Simulation summary

formula  case  functional  remark  result
amorphous SiO2 surface with an OH density of 4.1 nm⁻²  HfCl4 adsorbed on a full inhibitor layer of tris(dimethylamino)(methyl)silane (bound by SiMe(NMe2)3 + H* → SiC5H15N2* + C2H7N; 1.4 per nm²), less one molecule per cell,, 1.45 nm² supercell  r2SCAN+rVV10  one patch of a glass that a learned potential made; the slab has a lower form  nearest-neighbor distance from the molecule's Cl to surface H 2.32 Å; nearest-neighbor distance from the molecule's Hf to surface O 2.33 Å; Hf height of the precursor above the pristine layer's top heavy atom -1.6 Å; net QTAIM (Bader) charge of the adsorbed species -0.05 e
amorphous Al2O3 surface with an OH density of 7.2 nm⁻²  MoCl5 adsorbed on a full inhibitor layer of butyltrihydroxysilane (bound by Si(nBu)(OH)3 + OH* → SiC4H11O3* + H2O; 3.6 per nm²), less one molecule per cell,, 1.11 nm² supercell  r2SCAN+rVV10  one patch of a glass that a learned potential made; the reference layer relaxed to a lower form; the slab has a lower form  nearest-neighbor distance from the molecule's Cl to surface H 2.14 Å; nearest-neighbour distance from the molecule's Mo to inhibitor O 2.31 Å; Mo height of the precursor above the pristine layer's top heavy atom -3.0 Å; net QTAIM (Bader) charge of the adsorbed species -0.08 e
O-terminated TiN(111) with 1 ML O on the sites of the next N layer and H on 1/3 of the O atoms  trichloro(cyclopentadienyl)hafnium adsorbed, 0.93 nm² supercell  r2SCAN+rVV10  -  nearest-neighbor distance from the molecule's Cl to surface H 2.24 Å; net QTAIM (Bader) charge of the adsorbed species 0.04 e